DFT results

crystal & symmetry & case & method & remark & result \\
\hline
monoclinic HfO2 & P21/c & Li on Hf's site, charge -2, spin 1/2, about C1 symmetry, nucleus: O with 3 Hf at 2.04 to 2.18 Å, 2.73 Å from the atom with the most spin & HSE06 hybrid DFT & this charge is never the stable one & ¹⁷O A$_{iso}$ -9.44 MHz; ¹⁷O axial hyperfine parameter b with A∥ = a + 2b -6.75 MHz; C$_Q$(¹⁷O) 1.25 MHz; asymmetry of the EFG tensor 0.83; N↑ − N↓ in the atom's Voronoi cell 0.037 electrons; spin-up minus spin-down s occupation in the atom's PAW sphere 0.001 electrons \\
COOH(ads) → CO$_2$(ads) + H(ads) on Si-terminated NiSi$_2$(111) & - & - & RPBE//rev-vdW-DF2 & - & barrier height from the adsorbed reactant to the transition state 1.05 eV \\
HfF$_4$ adsorbed on amorphous SiO$_2$ functionalized with Si-CH$_3$ groups at 4.1 per nm² & - & coverage 0.69 per nm², intact & r2SCAN+rVV10 & one small patch, and a learned potential made the glass & net atoms-in-molecules (Bader) charge on the adsorbate -0.11 e; vacuum level shift upon adsorption 0.83 eV \\
a-TiO$_2$ (4.1 OH/nm²) & - & MoO2Cl2 adsorbed on a full inhibitor layer of acetylacetone (enol) (bound by Hacac + OH* → C5H7O2* + H2O; 2.0 per nm²), less one molecule per cell,, 1.46 nm² cell & HSE06-D3(BJ)//r2SCAN+rVV10 & not checked against measurements; a better pose may have been missed; one patch of a glass that a learned potential made & E$_{ads}$ of the molecule (negative = bound) -1.21 eV \\
H-covered 2×2 GaP(001) surface & - & reaction Al(CH3)3(g) + H* → Al(CH3)2* + CH4(g) (exchange with a surface group; the molecule's C atom bonds to the surface group's H atom, and the rest of the molecule stays on the surface) at a surface P atom, one H on each dimer, 1.18 nm² cell & transition-state theory on ωB97M-V//r2SCAN+rVV10 & not checked against measurements & log10 of the rate in s⁻¹ per unoccupied site for gas-phase reactant at 1 Torr crossing the barrier at 400 °C -0.9; log10 of the rate in s⁻¹ per unoccupied site for gas-phase reactant at 1 Torr crossing the barrier at 550 °C -0.7; log10 of the rate in s⁻¹ per unoccupied site for gas-phase reactant at 1 Torr crossing the barrier at 700 °C -0.5; base-10 logarithm of the rate constant (s⁻¹) at 400 °C, with the adsorbed state as the initial state 4.2; base-10 logarithm of the rate constant (s⁻¹) at 550 °C, with the adsorbed state as the initial state 5.7; base-10 logarithm of the rate constant (s⁻¹) at 700 °C, with the adsorbed state as the initial state 6.8 \\
CoSi$_2$(001)/Pca2_1-Hf$_{0.5}$Zr$_{0.5}$O$_2$(001)/CoSi$_2$(001) junction in short circuit with Co termination of both electrodes & - & 8 cation planes thick, ordered alloy, fluorite-type CoSi2 strained to fit the film, abrupt single-domain model, polarization counted from cubic fluorite & r2SCAN+rVV10 & not checked against measurements; the electrode is strained by up to 5.1% & bulk-normalized out-of-plane polarization at the film's midplane 125 % \\
clean Cu(111) surface & - & reaction RuO4 → RuO3* + O* at a full inhibitor layer of 1,3-dimethylimidazol-2-ylidene (bound by IMe → C5H7N2* + ½ H2; 3.4 per nm²), 1.48 nm² cell & r2SCAN+rVV10 & not checked against measurements; the inhibitors move aside, over an unknown barrier & transition-state energy referenced to the reactants at infinite separation -2.55 eV; activation barrier from the adsorbed state 0.87 eV; shift of the transition-state energy by the inhibitor, inhibited less uninhibited surface, each at its best site 0.26 eV; energy of the adsorbed products relative to the separated reactants -3.23 eV \\
amorphous indium zinc oxide with an atomic In:Zn ratio of 2:1 & - & In atom (bonded to 6 O at 2.11 to 2.37 Å), defect-free, quenched sample 1 & r2SCAN with semicore states & such values missed their lab check, which had only other elements; a learned potential made the glass & ¹¹⁵In NQCC (C_Q) 202 MHz \\
B2H6 adsorbed on Si0.5Ge0.5(100)-(2×1), with one Cl on each dimer atom & - & coverage 0.82 per nm², intact & RPBE-D3//r2SCAN+rVV10 & not checked against measurements; one random arrangement of the alloy & adsorption energy (negative if bound) -0.17 eV \\
bare Ir(111) & - & B atom (in B2H3; bonded to 2 H and B, and to 2 Ir of the surface; one of 2 alike) of reacted B2H6 (split into B2H3 (on Ir) and 3 × H (on Ir)), coverage 0.98 per nm² & r2SCAN ΔSCF on r2SCAN+rVV10 geometries & not checked against measurements; other products may be lower & E$_B$(B 1s) + Φ(adsorbate-free surface) − E$_B$(B 1s, B bonded to 4 H and B in B$_2$H$_6$ gas) -2.64 eV; B 1s XPS shift, initial-state part (ref. B bonded to 4 H and 1 B in B$_2$H$_6$ gas, Φ of adsorbate-free surface added) 1.23 eV; final-state contribution to the B 1s core-level shift relative to B bonded to 4 H and B in gas-phase B$_2$H$_6$ after adding the work function of the adsorbate-free surface -3.87 eV \\
clean W(110) surface & - & HfCl4 adsorbed on a full inhibitor layer of trimethoxy(phenyl)silane (bound by SiPh(OMe)3 → SiC9H13O3* + ½ H2; 1.3 per nm²), less one molecule per cell,, 1.48 nm² cell & transition-state theory on rev-vdW-DF2//r2SCAN+rVV10 & not checked against measurements; with estimated vibrations & Arrhenius E$_a$ for molecular desorption at 250 °C 2.70 eV; log10(k$_{des}$/s⁻¹) for molecular desorption at 150 °C -13.8; log10(k$_{des}$/s⁻¹) for molecular desorption at 250 °C -7.7; log10(k$_{des}$/s⁻¹) for molecular desorption at 350 °C -3.5 \\
the (31-41) twin boundary in hcp Ru & - & - & r2SCAN meta-GGA & not checked against measurements & separation work 4.94 J/m² \\